MoOCl4 on H-precovered Mo(110) (10.7 H/nm²), cell cross-section 1.12 nm^2 | rev-vdW-DF2 (remark: an adsorbed state may be short-lived; it may split as it lands) | shortest adsorbate-surface Mo-Mo bond length: 2.54 Å | minimum adsorbate–surface Cl–Mo distance: 2.56 Å | minimum adsorbate–surface O–Mo distance: 2.07 Å | length of the longest Mo-Cl bond within the adsorbed species: 2.54 Å | intra-adsorbate Mo–O bond length: 2.15 Å
SrTiO3 (perovskite), (110) film clamped to the lattice of LaNiO3, space group Imma, pseudocubic axes a ≤ b | DFT-LDA (remark: not checked against measurements; functionals disagree on whether it's polar; omits the quantum motion that keeps real SrTiO3 non-polar) | ionic dipole moment per unit volume from formal charges: 0.0 μC/cm2
layer of O atoms adsorbed on Sc/Si-terminated ScSi(010) (lattice constants c < a < b), cell cross-section 1.16 nm^2 | rev-vdW-DF2 (remark: the surface itself rearranges; lies above a mixture of thinner and denser layers in rev-vdW-DF2; the program warned about an electronic state) | eΦ at an adsorbate coverage of 2.6 per nm²: 3.56 eV | average QTAIM (Bader) charge per adsorbate at 2.6 nm⁻²: -1.37 e | eΦ at an adsorbate coverage of 9.5 per nm²: 4.09 eV | average QTAIM (Bader) charge per adsorbate at 9.5 nm⁻²: -1.45 e | eΦ at an adsorbate coverage of 12.0 per nm²: 4.66 eV | average QTAIM (Bader) charge per adsorbate at 12.0 nm⁻²: -1.44 e
NiCl2 (bulk) (R-3m), etch reaction NiCl2(s) + pyridine(g) → NiCl2(py)(g) (py = pyridine) | ωB97M-V//r²SCAN+rVV10 (remark: only r2SCAN+rVV10 has a lab check's verdict) | overall reaction energy, normalised to the number of atoms removed: 1.17 eV
reaction Ru(tmm)(CO)3* + O* → Ru(CH2C(CH)CH2)(CO)3* + OH* on Ru(10-15), tmm: trimethylenemethane | r²SCAN+rVV10//rev-vdW-DF2 (remark: this method puts whole depositions too far uphill) | reaction energy at infinite separation of the adsorbed species: -0.26 eV
the transition state of the gas-phase silylation SiHCl3 + SiHCl3 → SiHCl2SiCl3 + HCl, singlet path | ωB97X-D3(BJ) | magnitude of the imaginary wavenumber: 1036 cm-1 | length of the extra silicon-hydrogen bond connecting the two reaction partners: 1.70 Å | Mayer bond order (MBO) of the additional Si–H bond linking the reactants: 0.28 | length of the extra chlorine-silicon bond connecting the two reaction partners: 3.39 Å | Mayer bond order (MBO) of the additional Cl–Si bond linking the reactants: 0.13 | q_Hirshfeld (first reactant fragment): -0.12 e
splitting off of C from adsorbed CCCC, leaving adsorbed CCC, on Si-terminated tetragonal WSi2(112) | r²SCAN+rVV10//rev-vdW-DF2 (remark: the same calculation in rev-vdW-DF2 missed its lab check; the surface itself rearranges; the barrier may be too low, as DFT didn't follow the whole path; the barrier may be far too high, as the path may not begin at the reactant's lowest pose) | barrier height from the adsorbed reactant to the transition state: 1.53 eV
Si dangling bond (backed by two Si and one O) with added F near the interface of HfO2/SiO2 on Si(001) (model 2), in the silicon layer, 0.6 Å away from interface 4 with SiO2, bottom (001) face | HSE06 hybrid DFT (remark: one site in one model; the site was built around H, so may be tight; a lower structure may be missing; not checked against measurements) | E_bind of F (isolated-atom reference, positive = stable against loss of the atom), same charge 0 with and without the atom: 6.19 eV | binding energy referenced to a single F atom in vacuum (p-type limit with EF at the Si VBM, positive for exothermic binding): 5.99 eV | energy required to remove F as a free atom with EF at the center of the Si bandgap: 6.19 eV | binding energy Eb with respect to a free F atom (EF at the Si CBM, Eb > 0 if bound): 6.19 eV
Si(100)-(2×1), with one Cl on each dimer atom, N atom (in C4H12N2Sn; bonded to 2 C and Sn; N-C 1.44 to 1.45 Å, N-Sn 2.02 Å) of reacted Sn(NMe2)4 (split into C4H12Cl2N2Sn (with Cl2 from the slab, with no bond to the surface) and 2 × C2H6N (on Si)), coverage 0.85 per nm² | r²SCAN ΔSCF on r²SCAN+rVV10 geometries (remark: its lab check passed, but had no case like this; other products may be lower) | N 1s BE (vs. E_vac of the adsorbate-free surface, one-point calibration to experiment): 403.51 eV
clean cobalt (0001) surface, ordered monolayer of the carboxylic acid C3H6O2 (R-COOH → RCOO* + ½ H2, R = ethyl) | BEEF-vdW on rev-vdW-DF2 geometries (remark: this kind of calculation missed its lab check) | grafting density σ with minimum energy per molecule (σ = 3.81, 4.76 or 5.44): 4.76 molecules/nm²
Ti on Mo's site beside an adatom of H in free-standing monolayer 2H-MoTe2 | r²SCAN+rVV10 (remark: the same atoms are lower as another defect; a lower bound, as the guest's own compounds aren't counted; not checked against measurements) | formation energy in the neutral charge state (Mo-rich limit, μ_Ti from hcp Ti, μ_H from H2 gas): -0.14 eV | formation energy in the neutral charge state (Te-rich limit, μ_Ti from hcp Ti, μ_H from H2 gas): -0.80 eV
tetragonal (P42/nmc) ZrO2 co-doped with Gd on 3.12% and Ga on 3.12% of the cation sites, with compensating vacancies on 1.56% of the O sites, zero pressure, one Zr30GdGaO63 SQS | r²SCAN+rVV10 | mean Born dynamical charge of Gd: 4.07 e | mean Born dynamical charge of Zr: 5.40 e | mean Born dynamical charge of Ga: 3.29 e | mean Born dynamical charge of O: -2.69 e
tetragonal Pd2Be (I4/mmm, No. 139) | PBEsol + Boltzmann transport (remark: the same calculation in r2SCAN missed its lab check) | a-axis electron mean free path at 295 K, ρλ/ρph: 27.1 nm | electron mean free path in the c direction at 295 K, as the ρλ product over the electron-phonon resistivity: 19.2 nm | current-weighted average electronic mean free path in the a direction at 295 K: 30.3 nm | current-weighted electron MFP along c at 295 K: 21.1 nm
cubic copper (Cu) (Fm-3m, No. 225), S atom adsorption on the (111) surface, surface: vicinal (332) (unreconstructed), step: B (close-packed, triangular microfacet), terrace width: 11.7 Å, coverage: 1 S/7.6 Å of step, site: mid-terrace hcp hollow, coordination: 3 Cu_terrace | DFT (PBEsol) (remark: converged only to about 0.04 eV) | change in work function (Φ − Φ_clean): 0.21 eV
amorphous mixed oxide of indium, gallium and zinc in the atomic proportions 2:1:2, O atom (bonded to 1 In, 1 Ga and 1 Zn at 1.79 to 2.12 Å), defect-free, melt-quenched sample 4 | r²SCAN with semicore states (remark: such values missed their lab check; a learned potential made the glass) | oxygen-17 quadrupolar coupling C_Q: 4.25 MHz
gaseous MoCl4I⁺, singlet, cation of: tetrachloroiodomolybdenum | ωB97X-D3(BJ) (remark: a ground state's spin is unsure) | q_Hirshfeld(Mo): 0.70 e | partial charge per Cl atom (Hirshfeld): 0.00 e | q_Hirshfeld(I): 0.31 e